DFT results

CaAgGa3 [I-4m2, #119] by r²SCAN -> C33 117.2 GPa, C44 29.64 GPa, Hill-averaged Poisson ratio 0.310, longitudinal sound velocity v_l (polycrystalline) 4.192 km/s, v_t (polycrystal) 2.198 km/s, Debye temperature Θ_D from the average sound velocity 270.2 K
Zr3Bi2Sn [Cmcm, #63] by GGA-PBEsol -> compression modulus 94 GPa
Mg3Hg2STe4 [R3m] by AM05 (remark: doubtful: it includes the strain energy of another functional's geometry) -> ΔH_f -0.57 eV/atom
VRe [R-3m, #166] by SOGGA -> electronic DOS in a window of about ±0.2 eV centered on the Fermi energy 0.868 states/eV per atom, mean Fermi speed 5.131 10⁵ m/s, energy per atom referenced to the Imma structure 382.7 meV per atom